Compound; Symmetry; Functional; Remark; Result
BaIn₃; P6₃/mmc, no. 194; r2SCAN meta-GGA; -; "optical reflectivity R at 450 nm 55 %; optical reflectivity R at 550 nm 56 %; optical reflectivity R at 633 nm 61 %; optical reflectivity R at 650 nm 63 %"
MnW₃(PO₄)₆; R3, no. 146; r2SCAN+U; Some of its fitted couplings may be false, so none of these values can be relied on; ⟨μ_spin(Mn)⟩ including induced moments 5 μ_B